| formula | space group | case | functional | ΔEf [eV] |
|---|---|---|---|---|
| CeHf3O8 | P-1 | neutral Hf vacancy, site 2i at 0.22 0.71 0.48, Hf-rich | DFT-r2SCAN | 14.38 |